formula; space group; lab value; method; magnetization M [μB per atom]
Sr3LaCo2O8; Cm; La0.5Sr1.5CoO4 (alloy, K2NiF4 type, I4/mmm): saturation moment per atom = 0.071 μB (0 K); r2SCAN+U; 0.0
Sr2CoAuN; P4/mmm; -; r2SCAN; 0.0
CeAg2SnBr8; P2/m; -; r2SCAN+rVV10; 0.1
EuLaTe4; P4mm, #99; -; r2SCAN+rVV10; 1.1
NbYLa; P4/nmm, #129; -; r2SCAN; 0.1
AgPt2La5; I4/mcm, #140; -; r2SCAN; 0.1
VMgSi2O6; C2/c, #15; -; r2SCAN+U; 0.0
BiMn2Y5; I4/mcm, #140; -; r2SCAN; 0.0